Simulation summary

c-silicon, manganese in an interstitial position, charge 0, spin 3/2, about C3v symmetry, nucleus: Si with 4 Si at 2.32 to 2.38 Å and 1 Mn at 2.48 Å, 2.48 Å from the atom with the most spin by r2SCAN on HSE06 geometries => atomic spin population (Voronoi partitioning) 0.042 electrons
4H-SiC in P63mc, B on C's site next to B on Si's site, 4H polytype, charge -1, spin 1/2, on the hexagonal site of Si and the quasi-cubic site of C, about Cs symmetry, nucleus: Si with 4 C at 1.89 to 1.92 Å, 3.05 Å from the atom with the most spin by r2SCAN on HSE06 geometries => atomic spin population (Voronoi partitioning) 0.009 electrons